DFT results

Compound	Case	Functional	Remark	Work function [eV]
FeCl2	sheet	rev-vdW-DF2	-	5.7
NbSeTe	ultrathin sheet, two layers, turned 180°, Se over Nb	r2SCAN+rVV10	doubtful	5.2
Ga2Mn2Se5	ultrathin sheet, two layers, parallel, Se over Se	BEEF-vdW	-	4.3
CoSe	ultrathin sheet	optB86b-vdW	-	4.5
Ni2AsSe2	ultrathin sheet	MVS	-	5.7
SnZnO3	ultrathin sheet	r2SCAN+rVV10	doubtful	5.4
GaInSSe2	ultrathin sheet, two layers, turned 180°, Se over Ga	r2SCAN-L	doubtful: the k-mesh, or the interpolation on it, may be too coarse	4.0
SnPbSe2	ultrathin sheet, two layers, turned 180°, Pb over Sn	rVV10	doubtful	5.6
BiHfTe	ultrathin sheet	N12-SX	doubtful	4.4
TaSe2	ultrathin sheet, two layers, parallel, Se over Ta	rVV10	-	4.8
GaNi3Te2	ultrathin sheet, two layers, turned 180°, Te over Ni	rVV10	-	4.4
GeSb2Se4	ultrathin sheet, two layers, turned 180°, Se over Ge	MS2	doubtful: the k-mesh, or the interpolation on it, may be too coarse	5.6
ZnSnS2	ultrathin sheet, two layers, parallel, S over a hollow	LDA	doubtful	3.7
In2O	ultrathin sheet, two layers, parallel, In over O	LDA	-	4.4
Mn2SSe2	sheet, two layers, turned 180°, Se over Se	LDA	-	5.3
NiTe	ultrathin sheet, two layers, turned 180°, Te over a deeper Te	vdW-DF2	doubtful	5.0